Computed values

Q: What does r²SCAN+rVV10 give for BaRh₂Bi₂ (Fddd)?
A: The permittivity at 633 nm (ε1) is -0.09 and the permittivity at 633 nm (ε2) is 14.

Q: What does DFT (r2SCAN) give for LaCeS₂F₂ (P4mm)?
A: The calculated least direct gap is 0.33 eV.

Task: estimate the DFT (r2SCAN) result for NiIr5Zn6 (Cmmm).
Answer: permittivity at 633 nm (ε1) -3.3 and permittivity at 633 nm (ε2) 12

Task: estimate the r²SCAN+rVV10 result for CaPt₄Bi₁₂ (Im3̄).
Answer: absorption of a small sphere in water (400 to 700 nm) 15 μm²/μm³ and absorption of a small sphere in water (700 to 1350 nm) 4.2 μm²/μm³

Task: estimate the r²SCAN shifted to the HSE06 gap result for La3NbO7 (C2221).
Answer: refractive index at 589 nm (along a) 2.13, refractive index at 589 nm (along b) 2.14 and refractive index at 589 nm (along c) 2.10

Task: estimate the r²SCAN+rVV10 result for Rb₄P₂S₆ (P2₁/c).
Answer: electron mass (at 2° from c) 1.1 m_e, electron mass (along b) 1.2 m_e and electron mass (at 2° from the normal to the bc plane) 32 m_e

Task: estimate the DFT (r2SCAN) result for Ca₆CuAg₃ (P2₁/m).
Answer: nearest neighbours (Cu–Ag) 2.78 Å, nearest neighbours (Ag–Ag) 2.84 Å, nearest neighbours (Ca–Cu) 2.99 Å and nearest neighbours (Ca–Ag) 3.00 Å

Task: estimate the DFT (r2SCAN) result for Ca₄Pu₃TiN₈ (R3̄m).
Answer: calculated band gap with spin-orbit coupling 0.00 eV

Task: estimate the r²SCAN shifted to the HSE06 gap result for KCoCdH₆ (P312).
Answer: onset of direct absorption at 1 per μm 4.15 eV, calculated onset above band gap 0.72 eV, onset of direct absorption at 10 per μm 5.97 eV, direct absorption at 589 nm 0.00 per μm and efficiency of an ideal solar cell 0.5 μm thick by direct absorption 0.0 %

Q: What does DFT (r2SCAN) give for HoNiGe (Pnma)?
A: The mean Bader basin volume (Ho) is 15.6 Å³, the mean Bader basin volume (Ni) is 15.9 Å³ and the mean Bader basin volume (Ge) is 20.3 Å³.

Task: estimate the DFT (r2SCAN) result for LaCoSn₅ (P4/mmm).
Answer: plasma frequency 3.67 eV, rms Fermi velocity 5.57 ×10⁵ m/s, resistivity times mean free path 22.2 ×10⁻¹⁶ Ω m², lowest plasma frequency 2.89 eV, highest plasma frequency 4.00 eV and resistivity times mean free path along best axis 19.2 ×10⁻¹⁶ Ω m²

Task: estimate the DFT (r2SCAN) result for Cu2B2SeS3 (C2).
Answer: hole mass (at 18° from the normal to the ab plane) 0.35 m_e, hole mass (along b) 0.78 m_e and hole mass (at 18° from a) 2.9 m_e